Calculated properties

Compound	Space group	Case	Method	Remark	Result
amorphous SiO_x network with stoichiometry x = 1.75 (represented by Si40O70)	-	reaction Si-Si + H2 → Si-H + H-Si of one molecule with one Si-Si bond, mean of representative bonds, n = 2	rev-vdW-DF2 on r²SCAN+rVV10 geometries	barely checked against measurements; the glass is a bond-switching model; probably about 0.2 eV too low, to judge by coupled cluster on molecules; many such bonds gave no path	saddle-point energy (isolated molecule + pristine glass taken as zero) 2.60 eV; barrier to reaction from the molecule's energetically most favourable state beside the bond 2.70 eV
m-zirconium(IV) oxide	-	Si_Zr–C_O, charge +1, spin 1/2, on the O site with 4 Zr at a mean 2.21 Å, about C1 symmetry, nucleus: O with 3 Zr at 2.06 to 2.18 Å, 2.86 Å from the atom with the most spin	DD-PBE0 on HSE06 geometries	this charge is never the stable one	a_iso(¹⁷O) -6.46 MHz; electron–nuclear dipolar coupling constant T for ¹⁷O (A∥ = A_iso + 2T) -1.54 MHz; CQ(¹⁷O) 1.00 MHz; atomic spin population (Voronoi partitioning) 0.011 electrons
a-InGaZnO4 (cooling rate 270 K/ps)	-	Zn atom (bonded to 4 O; 3.86 Å from the defect) at two interstitial H from a split H2 (charge 0; as one H on metal and a hydroxyl; the metals nearest to either H are Zn at 1.7 Å, In at 2.1 Å, Zn at 2.5 Å, Zn at 2.5 Å and In at 2.7 Å)	HSE06 on r²SCAN geometries	such values missed their lab check; a learned potential made the glass	⁶⁷Zn NQCC (C_Q) -26.8 MHz
the second intermediate in the aqueous cleavage of the Si-Si bond of Si(OH)3-SiH2SiH3 (a cluster model of silicon) by OH⁻	-	3 further explicit waters, etchant at 1 mol/L, associative path; at this point: with the bond broken and a new group on the center	ωB97M-V/SMD//B3LYP-D4	-	central Si atomic charge (IAO) 1.93 e; IAO atomic charge on the departing Si atom -0.34 e
4H-carborundum	#186	Cl_C–C_Si, 4H polytype, charge +3, on the Si site with 4 C at 1.88 to 1.89 Å and the C site with 4 Si at 1.88 to 1.90 Å, atom: C with 3 C at 1.52 to 1.53 Å, part of the defect	r2SCAN	-	ground-state Bader charge of C -0.01 e
TiN(111)/o-Hf0.5Zr0.5O2/TiN(111) heterostructure with extra O at an areal density of 5.6 nm⁻²	-	O atom (bonded to 3 Ti at 2.20 to 2.27 Å and 2 Zr at 2.30 to 2.37 Å; 3.0 Å from the defect's centre; 1.4 Å outside the electrode's outer plane that the polarization points away from) at N on O's site (1.3 Å outside the electrode's outer plane that the polarization points away from) in a stack	PBEsol ΔSCF on r²SCAN geometries	atoms' shifts narrowly missed their lab check; one small model of the interface; the oxide has a head-to-head domain wall; the shift's zero is unsure by a few tenths of an eV	chemical shift of the O 1s line relative to its mean in defect-free orthorhombic Hf0.5Zr0.5O2 3 to 5.5 Å from the metal -0.35 eV; initial-state part of the O 1s shift (relative to the mean line 3 to 5.5 Å from the metal in the orthorhombic Hf0.5Zr0.5O2 without the defect) 0.21 eV; final-state (screening) part of the O 1s shift (relative to the mean line 3 to 5.5 Å from the metal in the orthorhombic Hf0.5Zr0.5O2 without the defect) -0.56 eV
CuBe	#221	fully relaxed (110)[001] shear deformation	r2SCAN	past the first instability in r2SCAN	shear stress based on instantaneous area at a shear strain γ of 14% 15.5 GPa; shear stress based on instantaneous area at a shear strain γ of 17.5% 17.6 GPa; shear stress based on instantaneous area at a shear strain γ of 21% 18.5 GPa; shear stress based on instantaneous area at a shear strain γ of 24.5% 18.5 GPa; shear stress based on instantaneous area at a shear strain γ of 28% 17.9 GPa
TiSi2 (titanium disilicide)	#180	cleavage along the (01-12) plane, C40 structure, cleaved between planes 0.44 Å apart, 1 Si per surface cell in the outer layer of one face and 2 Si per cell on the other	r2SCAN	r2SCAN probably overstates the clean faces' magnetism	unrelaxed E_sep (opening δ = 1.4 Å) 3.335 J/m^2; unrelaxed E_sep (opening δ = 1.9 Å) 3.929 J/m^2; unrelaxed E_sep (opening δ = 2.6 Å) 4.289 J/m^2; unrelaxed E_sep (opening δ = 3.6 Å) 4.485 J/m^2; decohesion energy for complete rigid separation 4.591 J/m^2
short-circuited W(110)/Pca2_1-ZrO2(001)/W(110) heterostructure	-	8 cation planes thick, bcc W strained to fit the film, abrupt single-domain model, polarization counted from cubic fluorite, with 1/2 O added and 1/2 H added for each outermost cation at its top interface	LDA on r²SCAN+rVV10 geometries	not checked against measurements; such voltages were far off in lab checks, mostly with the wrong sign	built-in bias from the top-minus-bottom electron barrier difference at zero electric displacement -0.29 V
a-Al2O3/a-InGaZnO4 stack	-	O atom (bonded to 1 H at 0.98 Å, 1 Zn at 1.96 Å and 1 Ga at 1.99 Å; bonded to the added H; 1.7 Å into the amorphous InGaZnO4 from the interface) at Cu on Ga's site with added H (charge 0; spin moment 1 μB; 1.5 Å into the amorphous InGaZnO4 from the interface) in a stack	HSE06 ΔSCF	atoms' shifts narrowly missed their lab check; one small model of the interface; the mean of any spin-split line; includes a wider rearrangement of the stack	ΔBE (O 1s, same atom, with defect minus without) 2.20 eV
RhSi	Pnma	P trapped at a vacancy of Si, P next to 6 Rh and 2 Si	r²SCAN+rVV10 on rescaled r²SCAN geometries	not checked against measurements; the lowest interstitial has a host atom off its site, which may take a high barrier to reach; in the undisturbed crystal it would dissolve less, bind to vacancies more strongly and perhaps move faster	binding energy of interstitial phosphorus to the vacancy excluding ZPE (positive for attraction) 5.55 eV; zero-point-corrected vacancy binding energy E_bind of interstitial P (ZPE from r2SCAN, positive when binding is favorable) 5.55 eV
RhCl(PF3)2 on Si-precovered Rh(211) (4.5 Si/nm²)	-	in-plane cell area 1.78 nm²	optB88-vdW//rev-vdW-DF2	the same calculation in rev-vdW-DF2 missed its lab check on clean surfaces; a bond is so stretched that an adsorbate may be little more than its pieces; it may split as it lands	adsorption energy E_ads (negative = bound) -4.19 eV